Computed values

lithium disilicate (Ccc2, #37), temperature: 300, carriers: electrons, doping: 19 by r2SCAN's bands with HSE06's correction to the gap (without spin-orbit coupling) => computed band gap of the bands used 7.12 eV